Calculated properties

Within DFT-r2SCAN, an O atom (bonded to 1 In, 1 Ga and 1 Zn at 1.83 to 2.10 Å) in low-density a-InGaZnO₄ (ρ = 5.24 g/cm³) (pristine, quenched model 1) (remark: such values missed their lab check; a learned potential made the glass) is found to have a C_Q(¹⁷O) of 5.52 MHz and a quadrupolar asymmetry parameter ηQ of 0.37.